DFT results

formula	case	theory	remark	⁷¹Ga quadrupolar coupling constant C_Q [MHz]
amorphous InGaZnO4	Ga atom (bonded to 5 O; 3.38 Å from the defect) at an O vacancy holding one H (charge +1; as H on metal; the missing O was bonded to 1 In, 1 Ga and 1 Zn; nearest metals Ga at 1.7 Å, Zn at 2.1 Å, In at 2.3 Å, Zn at 2.8 Å and Zn at 3.0 Å)	HSE06 on r2SCAN geometries	such values missed their lab check; a learned potential made the glass	19.5